DFT results

K2NaCuF6 (space group Fm-3m) by HSE => lowest q = 0 optical phonon frequency ν<sub>opt</sub> (minus sign if imaginary) 17.98 cm⁻¹
ZnCu<sub>2</sub>Mg (space group P4/mmm) by r2SCAN+SOC (remark: doubtful) => mean Fermi speed 12.17 10⁵ m/s